Calculations on Pt(001) on Ca-ended CaZrO3(010) (orthorhombic perovskite structure) with r2SCAN+rVV10 yield an interfacial separation of 2.32 Å.
With r2SCAN+rVV10 with HSE06 band edges, we obtain for the SiO2(100) [I-42d]/MgS(100) [Fm-3m] heterojunction a ΔE_v (SiO2 relative to MgS) of -3.06 eV and a ΔE_c (SiO2 relative to MgS) of 0.930 eV.
Calculations on P4/nmm Ba2OTe(001) on P41212 SiO2(100), fit 3 with r2SCAN+rVV10 yield a shortest nearest-neighbour distance across the interface of 2.37 Å.
Calculations on the Al2O3(0001) (corundum structure)–TiAl(101) interface with r2SCAN+rVV10 yield an interfacial separation of 2.12 Å.
Calculations on the GaAs(110) [F-43m]/FeP2(010) [Pnnm] heterojunction, coincidence cell 2 with r2SCAN+rVV10 with HSE06 band edges yield a ΔE_v (GaAs relative to FeP2) of 0.653 eV and a ΔE_c (GaAs relative to FeP2) of 0.344 eV.
With r2SCAN+rVV10, we obtain for Sc2Ti5B8C3 in P-3m1 a rigidity modulus of 227 GPa and an elastic modulus (E) of 516 GPa.
With r2SCAN+rVV10 with HSE06 band edges, we obtain for the BeO(10−10) (wurtzite structure)–W(110) interface a Schottky barrier height for electrons of 5.24 eV.
With r2SCAN meta-GGA, we obtain for the (112) surface of NbW9 in P4/mmm a surface formation energy of 3.74 J m⁻².
Calculations on a NaCl(100) [Fm-3m]/CsPbCl3(110) [Pm-3m] junction, coincidence cell 2 with r2SCAN+rVV10 yield a work of separation of 0.225 J m⁻², a shortest nearest-neighbour distance across the interface of 2.72 Å and a potential step due to the interface dipole of -0.485 eV.
Calculations on a LiF(100) [Fm-3m]/ScF3(110) [Pm-3m] junction, coincidence cell 2 with r2SCAN+rVV10 yield a work of separation of 0.436 J m⁻², a shortest nearest-neighbour distance across the interface of 1.82 Å and a potential step due to the interface dipole of -3.98 eV.
In experiments on SrTaO2N (I4/mcm), the band gap is 2.1 eV and the optical gap is 2.1 eV (perovskite, powder, from absorption onset wavelength, diffuse reflectance). With HSE06 hybrid DFT, we obtain for perovskite SrTaO2N in I4/mcm a calculated minimum direct band gap of 2.05 eV and a calculated band gap with SOC of 1.93 eV.
With r2SCAN+rVV10 with HSE06 band edges, we obtain for the Lu2Si2O7(110) [C2/m]/PbTiO3(100) [Pm-3m] heterojunction a ΔE_v (Lu2Si2O7 relative to PbTiO3) of -1.55 eV and a ΔE_c (Lu2Si2O7 relative to PbTiO3) of 2.47 eV.
Calculations on V3CAs in Cmcm (compare: mixture) with RPBE yield a bandgap computed using the RPBE functional of 0.00 eV.
With r2SCAN meta-GGA, we obtain for the interface between MgTiO3 and GaN (remark: a learned potential made the glass) a dielectric film density of 3.36 g/cm^3 and an optical permittivity of the dielectric of 3.92.
Calculations on Re(0001) on CaTiO3(100) (orthorhombic perovskite structure) with r2SCAN+rVV10 (remark: this method failed a lab check: a work of adhesion's change between two substrates) yield a work of separation of 1.52 J m⁻², a min(W_sep, 2γ_metal) of 1.52 J m⁻² and a Young contact angle θ_Y of 122 degrees.
Calculations on a TaSi2(10-10) [P6422]/ZnF2(110) [P42/mnm] junction with r2SCAN+rVV10 (remark: this method failed a lab check: work of separation) yield a work of separation of 1.39 J m⁻².